Simulation summary

molybdenum thermal ALD on the Mo(111) surface by alternating MoCl4 and B2H6 pulses, doses: 10 Pa for 2 s then 100 Pa for 10 s, with 5 s purges by a mean-field microkinetic model on r2SCAN+rVV10//rev-vdW-DF2 (worse than guessing on published processes) (remark: this model missed its lab check; saturation is unsure, as dense layers rebuild the surface; self-limited growth, with solid MoB favoured; the outcome rests on a by-product's vapour pressure, which is very unsure) => net Mo deposition per ALD cycle at 400 °C 6.0 atoms/nm²
thermal ALD of MoSi2 on Si-terminated hexagonal MoSi2(10-11) from MoF5, then SiHCl3, then H2, doses: 10 Pa for 2 s then 100 Pa for 10 s then 100 Pa for 10 s, with 5 s purges by a mean-field microkinetic model on rev-vdW-DF2 (worse than guessing on published processes) (remark: this model missed its lab check; saturation is unsure, as dense layers rebuild the surface; no growth of MoSi2; that may be false, as this functional puts deposition too far uphill; the outcome rests on a by-product's vapour pressure, which is very unsure) => net Mo deposition per ALD cycle at 100 °C 0.00 atoms/nm², net Si deposition per ALD cycle at 100 °C 0.00 atoms/nm²
Mo5Si3-on-Mo5Si3(110) thermal ALD (Si-terminated starting surface, Mo(C6H6)2 pulse then SiH3N(CH3)2 pulse), doses: 10 Pa for 2 s then 100 Pa for 10 s, with 5 s purges by a mean-field microkinetic model on optB88-vdW//rev-vdW-DF2 (worse than guessing on published processes) (remark: this model missed its lab check; the model has no sink for the precursor's carbon, so any that stays limits growth; no growth of Mo5Si3; that may be false, as this functional puts deposition too far uphill; the lack of growth may be false, as a ligand can't leave in the model) => net Mo deposition per ALD cycle at 100 °C 0.00 atoms/nm², net Si deposition per ALD cycle at 100 °C 0.00 atoms/nm²